{"compound": "Ba2MnTeO6", "space_group": "Fm-3m", "method": "r2SCAN+U", "theoretical Eg^dir [eV]": 1.55}
{"compound": "MnAuTe4", "space_group": "P2/m", "method": "r2SCAN meta-GGA", "ρ_calc [g/cm3]": 7.30, "E_hull (compound itself excluded from the hull) [meV/atom]": 7, "atomization energy per atom [eV per atom]": 2.86, "density of states at the Fermi level [per eV per atom]": 0.29}
{"compound": "MgZr5Cu2", "space_group": "P4/mmm", "method": "r2SCAN meta-GGA", "maximum local magnetic moment [μB]": 0.31, "magnetic polarization J [T]": 0.07, "spin polarization ratio at the Fermi energy (absolute value) [%]": 1, "min(E_non-FM) − EFM [meV per magnetic atom]": 10}
{"compound": "Li17Sn2Ge", "space_group": "R-3m", "method": "r2SCAN meta-GGA", "bulk modulus [GPa]": 22}
{"compound": "vacancy-ordered double perovskite Cs2PtCl6", "space_group": "Fm-3m", "method": "HSEsol", "heat of formation [eV per atom]": -1.43}
{"compound": "BaCaAu2Ge2", "space_group": "P-3m1", "method": "r2SCAN meta-GGA", "V/N [Å3/atom]": 25.0}
{"compound": "β-Y2Si2O7", "space_group": "C2/m", "method": "HSE06 hybrid DFT", "theoretical energy band gap [eV]": 6.63}
{"compound": "RhAuCd2", "space_group": "Fm-3m", "method": "r2SCAN meta-GGA", "heat of formation [eV per atom]": -0.16}
{"compound": "Sr2PtH5", "space_group": "Cmmm", "method": "HSE06 hybrid DFT", "theoretical energy band gap [eV]": 1.17}
{"compound": "MoCr2Si6", "space_group": "I4/mmm", "method": "r2SCAN meta-GGA", "magnetic moment [μ_B/atom]": 0.00}
{"compound": "BaAl2Se4", "space_group": "I422", "lab value": "BaAl2Se4 (P4/nnc): density 4.18 g/cm³ (directly measured density)", "method": "HSEsol", "theoretical Eg^dir [eV]": 4.16, "ρ_calc [g/cm3]": 4.30, "E_hull (compound itself excluded from the hull) [meV/atom]": 11}
{"compound": "CsRu(PO4)2", "space_group": "P-3c1", "method": "r2SCAN meta-GGA", "maximum local magnetic moment [μB]": 1.49, "magnetic polarization J [T]": 0.00, "min(E_non-FM) − EFM [meV per magnetic atom]": -33}
{"compound": "Fr2Ac3SbPo4", "space_group": "R-3m", "method": "r2SCAN+rVV10, harmonic", "lowest optical phonon frequency ω_opt(Γ) in r2SCAN (< 0 if imaginary) [cm⁻¹]": 19, "max. phonon frequency at q = 0 (r2SCAN, without NAC) [cm⁻¹]": 131, "r2SCAN minimum phonon frequency ω_min over cell-doubling modes (< 0 if imaginary) [cm⁻¹]": 11, "largest-magnitude imaginary frequency in the r2SCAN phonon spectrum (shown as negative, 0 if none) [cm⁻¹]": 0, "ω_max (r2SCAN) [cm⁻¹]": 136, "r2SCAN phonon frequency averaged over all modes [cm⁻¹]": 66}
{"compound": "Sc2Zr2NiC5", "space_group": "Cm", "method": "r2SCAN meta-GGA", "magnetic moment [μ_B/atom]": 0.00}
{"compound": "KBaBi2O6", "space_group": "Fm-3m", "method": "DFT (PBE)", "heat of formation [eV per atom]": -1.47}
{"compound": "RaCaSn", "space_group": "Pnma", "method": "HSE06 hybrid DFT", "theoretical energy band gap [eV]": 0.64}